WCl6 adsorbed on α-cristobalite SiO2(101) with 2.4 OSiMe3 and 2.4 OH per nm² (coverage 0.61 per nm², intact) was studied in r2SCAN+rVV10 (remark: one of several forms of this termination), where its energy cost of deforming the surface to its adsorbed geometry equals 0.02 eV, its deformation energy of the adsorbate equals 0.00 eV, its interaction energy of the strained adsorbate and surface in the distortion/interaction analysis equals -0.52 eV and its nonlocal vdW term of the adsorption energy equals -0.38 eV.